DFT results

Task: estimate the r2SCAN+rVV10 on rescaled rev-vdW-DF2 geometries result for Ni/Si-terminated NiSi(111) with one Ni atom 0.3 Å below the surface replaced by Mg (cell edges b₀ < a₀ < c₀, Mg sits off the site in the optimized structure) (remark: the same calculation in rev-vdW-DF2 missed its lab check on pure metals).
Answer: E_sub (Mg from Mg(s), Ni to FM Ni(s)) 0.66 eV and energy of segregation from the corresponding site 4.0 Å deep to this site (negative if favorable) -2.04 eV

Task: estimate the ωB97M-V//ωB97X-D3(BJ) result for the gas-phase dissociation AcOMe → CH3OCO + CH3 (parent molecule: methyl acetate) (remark: not checked against measurements).
Answer: bond strength (BDE, 0 K) 4.07 eV